Zn3STe2 in P3m1, (11-20) surface, 4.1 Å film by PBEsol => nearest-neighbor distance averaged over all atoms 2.405 Å, vertical distance between the film's topmost and bottommost nuclei 2.802 Å, min. internuclear distance 2.247 Å
MoSeTe in R3m, freestanding sheet, 4 layers by r2SCAN (remark: doubtful) => work function 5.61 eV
ordered WS1.5Se0.5 in Cm, freestanding sheet, 2 layers by PBE+D3(BJ) (remark: doubtful) => valence band maximum below the vacuum level 5.08 eV
PtAl2 in I4/mcm, (100) surface, 15.2 Å film by PET-MAD-S 1.6 (machine-learned potential) => surface energy per unit area 1.63 J/m²
ordered Hf0.125Zr0.125Ti0.75N in Amm2 by LDA => average DOS within approximately ±0.4 eV of the Fermi level 0.405 states/eV per atom
MgCu4Sn in F-43m by PBEsol => average DOS within approximately ±0.4 eV of the Fermi level 0.194 states/eV per atom
ordered Hf0.5Zr0.5Ti2VSi4 in Cmmm by PBEsol => formation energy from the elements -0.52 eV atom⁻¹
Sc2InN3 (scandium indium nitride) in Immm, (001) face, 9.6 Å film by PET-OMAD-S (machine-learned potential) => surface energy per unit area 2.66 J/m²